Computed values

Task: estimate the r2SCAN+U+rVV10 result for InVF2 (R-3m).
Answer: 450 nm reflectance 66 %, 550 nm reflectance 67 %, 633 nm reflectance 67 % and 650 nm reflectance 67 %

Task: estimate the r2SCAN+U result for CsRbMnF₆ (F4̄3m, #216).
Answer: average on-site plus induced spin moment μ_s per Mn 3 μ_B